Computed values

[r2SCAN+rVV10] OH-terminated m-ZrO2(-111) (4.5 bridging OH nm⁻²), I atom (bonded to Hf, and to Zr of the surface; accepting an H bond from O; one of 2 alike) of intact adsorbed HfI4, coverage 0.75 × 10¹⁴ cm⁻² (remark: a bond of the surface opens): bonded I–Hf distance = 2.81 angstrom, d(I–Zr_surf) = 3.36 angstrom, H-to-acceptor distance in the hydrogen bond received from oxygen = 2.74 angstrom, z coordinate relative to the highest non-hydrogen atom of the slab without adsorbate = 1.6 angstrom